Compound & System & Functional & Remark & IR intensity per cell with the field normal to the surface [km/mol] \\
\hline
SiO2(101) (α-cristobalite, 4.9 single silanols/nm²) & band of the bend of OH bonded to Hf and Si (one mode per cell) at the reacting site before the step O-HfCl3* + tBuOH → O-HfCl2(OtBu)* + HCl (earlier: HfCl4 binds at O-H and loses Cl as HCl), in-plane cell area of 1.6 nm² & r²SCAN+rVV10 & not checked against measurements & 110 \\
β-Si3N4(0001) (NH2: 6.0 nm⁻², NH: 6.0 nm⁻²) & band of the Si-N stretch of NH2 bonded to Hf and Si (mixed with the motion of the slab's own bonds; symmetric Si-N stretch of N bonded to Hf and two Si; 5 modes per cell) at the reacting site after the step N-HfCl2(NH2)* + NH3 → N-HfCl(NH2)2* + HCl (earlier: HfCl4 binds at N-H and loses Cl as HCl, then NH3 replaces the grafted group's Cl with NH2, releasing HCl), in-plane cell area of 1.5 nm² & PBEsol & not checked against measurements; the product may have lower forms; less sure, as it couples to atoms that were held & 160 \\
Ru(0001) with no preadsorbed species & band of the symmetric Ru-Si stretch of SiH bonded to three Ru (one mode per cell) at the reacting site before the step SiH2* → SiH* + H* (earlier: SiH4 dissociates at its bond to H, then the fragment gives H to the face), in-plane cell area of 1.0 nm² & PBEsol & not checked against measurements; one H had left the Si atom beforehand, which the equation doesn't show & 2.8 \\
(2×2)-O/Ir(111), 0.25 ML in fcc hollow sites & band of the scissor of CH2 bonded to two C (the lower in wavenumber of 2 such; one mode per cell) at the reacting site after the step Ru(EtCp)2 → C14H17Ru* + H* (Ru(EtCp)2 dissociates at a C-H bond of an ethyl's CH3), in-plane cell area of 1.0 nm² & rev-vdW-DF2 & not checked against measurements; the product may have lower forms & 0.0 \\
otherwise H-passivated (110) surface of Si & band of the Si-H stretch of SiH bonded to three Si (2 modes per cell) at the reacting site after the step SiH2Cl2(g) → SiH2Cl* + Cl* (at two bonded surface atoms (bare Si and bare Ge)), in-plane cell area of 1.3 nm² & PBEsol & not checked against measurements; the product may have lower forms & 7.6 \\
Mo(110) with no preadsorbed species & band of the umbrella of CH3 bonded to two Mo and Pt (mixed with the umbrella of CH3 bonded to Pt; 2 modes per cell) at the reacting site after the step Pt(MeCp)Me3 → Pt(MeCp)Me2* + Me*, in-plane cell area of 1.1 nm² & PBEsol & not checked against measurements; other bonds also changed, which the equation doesn't show; the product may have lower forms & 2.9 \\
a-InGaZnO4 with 6.9 surface OH sites per nm² & band of the Si-O stretch of O bonded to Ga and Si (mixed with the Ga-O stretch of O bonded to Ga and Si; one mode per cell) at the reacting site before the step O-SiH2(NHtBu)* + H2O → O-SiH2(OH)* + tBuNH2 (earlier: SiH2(NHtBu)2 binds at O-H and loses NHtBu as tBuNH2), in-plane cell area of 1.2 nm² & r²SCAN+rVV10 & not checked against measurements; one small patch, and a learned potential made the glass & 11 \\